Calculated properties

According to r2SCAN with HSE06 band edges, F on O's site in BaPdTeO6 in P312 has a zero phonon line (hole capture at charge 0) of 1.82 eV, a relaxation energy (hole capture at charge 0) of 0.96 eV, a mean phonon energy (hole capture at charge 0) of 36 meV, a lower bound on the Huang Rhys factor (hole capture at charge 0) of 26.5, a classical barrier to nonradiative capture (hole capture at charge 0) of 0.19 eV and an emission peak if radiative (hole capture at charge 0) of 0.86 eV.

According to r2SCAN with HSE06 band edges, the point defect H<sub>i</sub> in IrSb<sub>2</sub> in P2<sub>1</sub>/c, #14 (remark: further charges may be stable) has a zero phonon line (hole capture at charge -1) of 0.55 eV, a relaxation energy (hole capture at charge -1) of 0.14 eV, a mean phonon energy (hole capture at charge -1) of 15 meV, a lower bound on the Huang Rhys factor (hole capture at charge -1) of 9.5, a classical barrier to nonradiative capture (hole capture at charge -1) of 0.28 eV and an emission peak if radiative (hole capture at charge -1) of 0.41 eV.

According to r2SCAN meta-GGA, GdPdP in P6<sub>3</sub>/mmc, #194 has a magnetisation of 1.43 T and a spin polarisation at Fermi level of 68 %.

According to r2SCAN+rVV10, Sr2IrGa in R3m has an exfoliation energy of 41.1 meV/Å², an exfoliation energy of 164 meV/atom, a layer states at Fermi level of 0.62 per eV per atom, a layer work function of 2.70 eV and a layer thickness between outermost nuclei of 3.94 Å.

At the r2SCAN meta-GGA level, Ba<sub>3</sub>ZnAl<sub>4</sub>(001) in Pmmn, #59 (terminated by Ba over ZnAl<sub>2</sub>) shows a tensile surface stress averaged over directions of 0.0 N/m.

At the r2SCAN meta-GGA level, a (0001)-oriented surface of gurimite (barium orthovanadate) (terminated by Ba over 3 O) shows an outer atoms move out from slab middle (Ba) of -0.15 Å.

At the r2SCAN+rVV10 with HSE06 band edges level, the point defect F<sub>Se</sub> in chalcopyrite silver gallium diselenide (in the growth limit that most favours this defect) shows a formation energy with Fermi level at valence band top (charge +1) of 0.77 eV, a formation energy with Fermi level at valence band top (charge 0) of 2.10 eV and a formation energy with Fermi level at valence band top (charge -1) of 2.80 eV.

At the r2SCAN+rVV10 with HSE06 band edges level, the point defect Ni<sub>Mg</sub> in MgCdTe<sub>2</sub> in Pmn2<sub>1</sub>, #31 shows a zero phonon line (hole capture at charge -1) of 1.52 eV, a relaxation energy (hole capture at charge -1) of 0.17 eV, a mean phonon energy (hole capture at charge -1) of 22 meV, a lower bound on the Huang Rhys factor (hole capture at charge -1) of 7.4, a classical barrier to nonradiative capture (hole capture at charge -1) of 2.74 eV and an emission peak if radiative (hole capture at charge -1) of 1.35 eV.